## stannic selenide, ultrathin sheet, biaxial strain ε_∥ = +2.4%
HSE06@PBE results
calculated band gap E_g: 1.47 eV

## BiTiO3 [R-3c]
SevenNet-l3i5 (machine-learned potential) results
cell volume per atom: 12.4 A^3/atom

## IrCoCuAl [F-43m, No. 216]
MACE-MPA-0 (machine-learned potential) results
wavenumber of the lowest-lying optical phonon at the Brillouin zone centre (negative if imaginary): 151.8 cm-1

## Ba2GaTaO6 [P4/mmm, No. 123]
r²SCAN results
harmonic mean of the directional hole effective masses: 1.479 m_0